At the ωB97M-V/SMD//B3LYP-D4 level, the aqueous reaction SiF3(OSi(OSiH3)3) + H2O → SiF3(OH) + Si(OH)(OSiH3)3 (undissociated molecules at 1 mol/L in pure water, no explicit solvent) (remark: checked against only a few measurements) shows a ΔG_rxn at 25 °C of -4.7 kJ/mol and a reaction electronic energy of 16.9 kJ/mol. According to scalar-relativistic Hartree-Fock, an isolated pair of neutral Cs and Os atoms (lowest electronic state found, relative to the separate atoms) (remark: not checked against measurements; lacks spin-orbit coupling, which matters here) has a two-body interaction energy at 1.2 Å separation of 144.1 eV, a two-body interaction energy at 1.3 Å separation of 95.29 eV, a two-body interaction energy at 1.4 Å separation of 63.19 eV, a two-body interaction energy at 1.5 Å separation of 42.17 eV, a two-body interaction energy at 1.6 Å separation of 28.17 eV and a two-body interaction energy at 1.8 Å separation of 12.99 eV. At the scalar-relativistic MP2 level, the Mg + Mn system (two neutral atoms in free space) (lowest state found, referenced to the free atoms) (remark: not checked against measurements) shows a two-body interaction energy at 0.15 Å separation of 10315.1 eV, a two-body interaction energy at 0.2 Å separation of 5877.6 eV, a two-body interaction energy at 0.25 Å separation of 3707.8 eV, a two-body interaction energy at 0.3 Å separation of 2522.2 eV, a two-body interaction energy at 0.35 Å separation of 1713.0 eV and a two-body interaction energy at 0.4 Å separation of 1184.3 eV. At the PBEsol on r2SCAN geometries level, a substitutional Cu dopant in zirconium (Zr) (space group P6_3/mmc, No. 194) (remark: not checked against measurements) shows a dissolution energy of Cu, referenced to bulk Cu of 0.42 eV.